DFT results

Crystal	Symmetry	Functional	Result
NiHgCl5	C2/c	r2SCAN+U+rVV10	me* 2.40 m₀
Ca2Pd4Ga5	Fmmm	r²SCAN	elastic constant C44 38.1 GPa; elastic constant C55 50.7 GPa; elastic constant C66 38.7 GPa